Within HSE06 (partly with r2SCAN force constants) + T-matrix and Boltzmann transport, a P dopant on an O site in indium gallium zinc oxide (ZnInGaO4) [R3m, rhombohedral] (ordered structure, O site coordinated by 3 Ga and 1 Zn, -1 charge state, electron-phonon scattering neglected, defect concentration 1×10²⁰ cm⁻³) (remark: the same calculation in r2SCAN missed its lab check on dopants that give free carriers; the defect's scattering is probably a little low; the real, disordered material conducts heat much less well) is found to have a mean phonon-defect scattering rate (0.5 THz) of 0.13 ns⁻¹, a mean phonon-defect scattering rate (1 THz) of 3.6 ns⁻¹, a mean phonon-defect scattering rate (1.5 THz) of 76 ns⁻¹, a mean phonon-defect scattering rate (2 THz) of 170 ns⁻¹, a mean phonon-defect scattering rate (3 THz) of 75 ns⁻¹ and a mean phonon-defect scattering rate (4 THz) of 82 ns⁻¹.

The reaction aniline → NHPh* + H* (by N-H scission, opening one of the surface's Si-O bonds) on α-cristobalite SiO2(101) with 4.9 Cl per nm² (1.63 nm² cell, gas at 10 Pa) was studied in transition-state theory on r2SCAN+rVV10 (remark: this method missed its lab check on sticking probabilities; with estimated vibrations), where its log10 of the prefactor of the reaction from the adsorbed state in s⁻¹ (250 °C) equals 10.9 and its log10 of the rate constant of the reaction from the adsorbed state in s⁻¹ (250 °C) equals -5.7.